Simulation summary

According to mBEEF, Cd3Ga3Sb3SeS2 (space group Cm) has an orientationally averaged effective hole mass (harmonic average) of 0.111 m0.

According to r2SCAN, ZnBeGe2Sb3P (space group P1) has an orientationally averaged effective hole mass (harmonic average) of 0.129 m0.

At the vdW-DF2 level, Si2SSe3 (space group Cm) shows an orientationally averaged effective hole mass (harmonic average) of 1.706 m0.

According to r2SCAN+D3(BJ), Zn2CdMgO4 (space group P3m1) has an orientationally averaged effective hole mass (harmonic average) of 0.756 m0.

At the LDA level, TiSiO4 (space group P2/c) shows an orientationally averaged effective hole mass (harmonic average) of 1.653 m0.

According to HSE06, Bi3ScAs4O16 (space group P2) has an orientationally averaged effective hole mass (harmonic average) of 0.839 m0 and an E_mix (ref. BiAsO4 and ScAsO4, both Pbcn) of 15.41 meV per atom.

According to LDA, GaAl2InBAs5 (space group Cm) has an orientationally averaged effective hole mass (harmonic average) of 0.161 m0.

At the r2SCAN+rVV10 level, Cd2Si2BiAs3 (space group C2) shows an orientationally averaged effective hole mass (harmonic average) of 0.078 m0.

According to r2SCAN, Ti3Pb2O8 (space group C2/m) has an orientationally averaged effective hole mass (harmonic average) of 0.664 m0.

According to r2SCAN, MgHfSiO5 (space group C2/c) (remark: doubtful) has an orientationally averaged effective hole mass (harmonic average) of 3.077 m0.

According to WC, Cd2Be2Se3S (space group Cm) has an orientationally averaged effective hole mass (harmonic average) of 0.336 m0.

At the LAK level, Cd4HgSe4Te (space group Imm2) shows an orientationally averaged effective hole mass (harmonic average) of 0.228 m0.

At the r2SCAN+SOC level, BeCd2MgSSe3 (space group Pm) shows an orientationally averaged effective hole mass (harmonic average) of 0.390 m0.

According to TPSS, LiNaSe (space group P42/mmc) has an orientationally averaged effective hole mass (harmonic average) of 0.725 m0.

According to r2SCAN, CaPtH2 (space group R-3m) has an orientationally averaged effective hole mass (harmonic average) of 0.336 m0.

According to r2SCAN+D3(BJ), AgGaP2S6 (space group C2) has an orientationally averaged effective hole mass (harmonic average) of 0.850 m0.